DFT results

crystal	space group	functional	result
PdPtGe2	P21/m	r2SCAN	optical dielectric constant (real part, 633 nm) 5.0; optical dielectric constant (imaginary part, 633 nm) 21
C10H16Br6In2P2	Pm	r2SCAN+rVV10	5s orbital population per In atom (occupied states) 0.9; occupied In 5s band center relative to the valence band maximum -5.44 eV; 5p orbital population per In atom (occupied states) 1.5; 2p orbital population per C atom (occupied states) 3.3; 3p orbital population per P atom (occupied states) 2.9; 1s orbital population per H atom (occupied states) 0.6